W7Mo5 [C2/m], (100) surface, 13.3 Å film | GGA-PBEsol | surface formation energy 3.4 J/m^2